Calculated properties

formula & symmetry & theory & remark & bulk over shear modulus & longitudinal sound speed [km/s] & transverse sound speed [km/s] & mean sound speed [km/s] & Debye temperature [K] & minimum lattice thermal conductivity [W/(m K)] \\
\hline
cubic Ca6 Pt1 Sr2 & Fm-3m, No. 225 & r2SCAN & metallic, and in good metals electrons carry most of the heat & 1.85 & 3.36 & 1.88 & 2.10 & 180 & 0.33 \\